First-principles data

CoGeF4 (C2/c)
functional: DFT (PBEsol)
V/N: 12.6 Å^3/atom

MnCo2Ge (Fm-3m), biaxial ε_∥ = +1.6%, (001) plane
functional: PET-OMat-S (machine-learned potential)
V/N: 11.9 Å^3/atom

Mn13Co2 (C2/m)
functional: r2SCAN meta-GGA
remark: doubtful
V/N: 13.6 Å^3/atom

AuSbAs (P2_13)
functional: N12
V/N: 22.2 Å^3/atom

Al4GaP5 (I-4)
functional: PBEsol+D3
V/N: 20.4 Å^3/atom

Pb4Cd2TeSSe4 (C2), biaxial ε_∥ = -0.8%, (100) plane
functional: HSE06 hybrid DFT
V/N: 27.5 Å^3/atom

Nb2Co2GaSb (I-42d)
functional: r2SCAN meta-GGA
V/N: 16.3 Å^3/atom

Cd4SSeTe2 (I-42m)
functional: vdW-DF-C09
V/N: 30.8 Å^3/atom